HfHNF adsorbate on the Hf/N-terminated HfN(100) facet by rev-vdW-DF2 => Hf–H bond distance in the adsorbate 2.00 Å, Hf–N bond distance in the adsorbate 1.86 Å